We ran PBEsol on a neutral vacant oxygen site in Bi$_{6}$SbO$_{12}$ in R-3, rhombohedral and found that its vacancy-induced Δμ$_{tot}$ is 0.00 μ_B.